Within HSE, a substitutional titanium impurity at the scandium site (Ti_Sc) (site 2 of 3) in Sc₃HfC₂Sb₂ (space group P3m1) (1 in 12) is found to have a density of states within about 0.4 eV of the Fermi level of 0.389 states/eV per atom.